First-principles data

compound & space group & theory & result \\
\hline
La3Cu4Sn2Ge2 & Immm, no. 71 & r²SCAN & plasma frequency 2.66 eV; rms Fermi velocity 4.80 ×10⁵ m/s; resistivity times mean free path 35.4 ×10⁻¹⁶ Ω m²; lowest plasma frequency 2.17 eV; highest plasma frequency 3.42 eV; resistivity times mean free path along best axis 22.7 ×10⁻¹⁶ Ω m² \\
Pd4Ag3Ga & I4/mmm, no. 139 & r²SCAN & interband ε2 (3 eV) 9.1; interband ε2 (5 eV) 4.9 \\
In6BrCl5 & C2/m & r2SCAN+rVV10 & mean Bader basin volume (In) 28.1 Å³; mean Bader basin volume (Br) 34.8 Å³; mean Bader basin volume (Cl) 30.3 Å³ \\
Ca6In2O & Fm-3m, no. 225 & r²SCAN & states at the Fermi level 0.50 per eV per atom \\